According to PBE, Li4RbCsBr6 (space group C2/m, no. 12) has a mean first-shell distance at the Br site of 2.712 angstrom.